DFT results

At the PBEsol level, polar orthorhombic (Pca21) Hf0.5Zr0.5O2 with Ta on 3.12% of the cation sites and N on 1.56% of the anion sites (stress-free, one quasi-random Zr16Hf15TaO63N cell, uniform polarization reversal with the polar and spacer layers swapping roles) (remark: not checked against measurements) shows an energy of the reversed state relative to the start, with the dopants left in place of 6.9 meV per formula unit and a spontaneous polarization (half the charge switched along c) of 54.8 μC/cm².